Computed values

MACE-MPA-0 (machine-learned potential) gives GeSi$_{2}$C$_{2}$Sn (Imm2, No. 44) (remark: doubtful: it relaxed to a cell whose proportions differ from the given one's by over 8%) a formation energy of 0.19 eV atom⁻¹.

LDA predicts that Zr$_{4}$S$_{2}$Se$_{3}$Te$_{3}$ (P3m1, No. 156) has a formation energy of -1.17 eV atom⁻¹.

GGA-PBE gives sodium cobalt silicide (Na$_{3}$Co$_{4}$Si$_{4}$) (I-43m, No. 217) a formation energy of -0.20 eV atom⁻¹.

GGA-PBEsol gives GePtF$_{6}$ (R-3m, No. 166) a formation energy of -1.51 eV atom⁻¹.

SevenNet-0 (machine-learned potential) predicts that vanadium nitride (V$_{4}$N) (Pm-3m, No. 221) has a formation energy of -0.63 eV atom⁻¹.

GGA-PBEsol predicts that Sr2AlNbO6 (P4/mmm) has a formation energy of -3.05 eV atom⁻¹.

LDA predicts that BaCdAsF (P4/nmm) has a formation energy of -1.99 eV atom⁻¹.

GGA-PBE predicts that intermetallic HfAuGa (P-6m2, No. 187) has a formation energy of -0.52 eV atom⁻¹.

GGA-PBE predicts that magnesium zinc oxide (Mg$_{4}$Zn$_{3}$O$_{7}$) (R-3m, No. 166) (R-3m-type order, 29% pairs of dissimilar atoms) has a formation energy of -2.11 eV atom⁻¹.

RPBE gives MgZn$_{4}$Se$_{2}$Te$_{3}$ (I-4m2, No. 119) a formation energy of -0.63 eV atom⁻¹.

RPBE gives a freestanding sheet of V$_{2}$S$_{2}$SeTe (remark: doubtful: it includes the strain energy of another functional's geometry) a formation energy of -0.65 eV atom⁻¹.

PBE+U predicts that strontium chromium oxide (Sr$_{5}$Cr$_{5}$O$_{14}$) (P-3m1, No. 164) has a formation energy of -2.64 eV atom⁻¹.

LAK gives BaSnP$_{2}$O$_{8}$ (C2/m, No. 12) (remark: doubtful: it includes the strain energy of another functional's geometry) a formation energy of -2.68 eV atom⁻¹.

MACE-MPA-0 (machine-learned potential) predicts that Sc4InBN6 (P3m1) has a formation energy of -1.06 eV atom⁻¹.

SevenNet-l3i5 (machine-learned potential) gives copper aluminum selenide (CuAl$_{2}$Se$_{4}$) (Fd-3m, No. 227) a formation energy of -0.65 eV atom⁻¹.

GGA-PBEsol gives TiWCN (R3m, No. 160) a formation energy of -0.80 eV atom⁻¹.

GGA-PBE predicts that SnSi$_{6}$C$_{7}$ (I-4m2, No. 119) has a formation energy of -0.07 eV atom⁻¹.

r2SCAN+rVV10 predicts that Ti2PtNiSi2 (P21/m) (remark: doubtful: it includes the strain energy of another functional's geometry) has a formation energy of -0.98 eV atom⁻¹.

LDA gives FeSb (iron monoantimonide) (P6$_{3}$/mmc, No. 194) (FM) (remark: doubtful: it includes the strain energy of another functional's geometry) a formation energy of -0.02 eV atom⁻¹. When FeSb (P63/mmc) is measured, the formation enthalpy is -10 kJ/mol (298 K).

r²SCAN predicts that intermetallic LaCoAl$_{4}$ (Pmma, No. 51) (remark: doubtful: it includes the strain energy of another functional's geometry) has a formation energy of -0.52 eV atom⁻¹.

rVV10 predicts that ReSSe (P-6m2) (remark: doubtful: it includes the strain energy of another functional's geometry) has a formation energy of -0.14 eV atom⁻¹.

LDA predicts that bismuth ruthenium aluminum oxide (BiRu$_{2}$AlO$_{6}$) (R3, No. 146) (remark: doubtful: it includes the strain energy of another functional's geometry) has a formation energy of -1.65 eV atom⁻¹.

RPBE gives B$_{2}$NP (R3m, No. 160) a formation energy of -0.17 eV atom⁻¹.

GGA-PBEsol gives yttrium scandium indium nitride (YScInN$_{3}$) (P-3m1, No. 164) (P-3m1-type order, 33% pairs of dissimilar atoms) a formation energy of -1.24 eV atom⁻¹.